Calculated properties

Mg₈Zn₈Sn₇Ge₉AsN₃₁ (P1, No. 1) by HSEsol => heat of formation -0.4 eV/atom
HgOS (P63) by HSEsol => heat of formation -0.7 eV/atom
Ta₃Ru (P4/nmm, No. 129) by DFT (r2SCAN) => heat of formation -0.3 eV/atom
Ni₂RhAu₂Zn₃Al (I4mm, No. 107) by DFT (r2SCAN) => heat of formation -0.4 eV/atom
ScZr₃C₃ (P2/m, No. 10) by r2SCAN+rVV10 => heat of formation -0.9 eV/atom
NaMgAl13Te20 (P1) by r2SCAN+rVV10 => heat of formation -0.6 eV/atom
Bi2Ge3O9 (P63/m) by DFT (r2SCAN) => heat of formation -1.7 eV/atom
Cs₂TiCl₄ (Pnma, No. 62) by r2SCAN+U => heat of formation -2.1 eV/atom
GaThO (Cmcm, No. 63) by DFT (PBEsol) => heat of formation -2.1 eV/atom
HfO2 (Pca21) by hybrid DFT (HSE06) => heat of formation -3.6 eV/atom [experiment: HfO2 (monoclinic, P21/c): formation enthalpy -1113 kJ/mol (298 K)]
Sc₁₂V₈C₁₉ (P2/m, No. 10) by DFT (r2SCAN) => heat of formation -0.6 eV/atom
AcAlN₂ (Pmmn, No. 59) by DFT (r2SCAN) => heat of formation -1.4 eV/atom
La₆Si₂O₃N₆ (P1̄, No. 2) by r2SCAN+rVV10 => heat of formation -2.2 eV/atom
Y₂FeB₆ (Pbam, No. 55) by DFT (r2SCAN) => heat of formation -0.6 eV/atom
Pb₃O₂(OH)₂ (P4̄2₁c, No. 114) by vdW-DF-cx => heat of formation -1.1 eV/atom
La₄Sc₄PS₁₀Cl (P1, No. 1) by DFT (r2SCAN) => heat of formation -2.3 eV/atom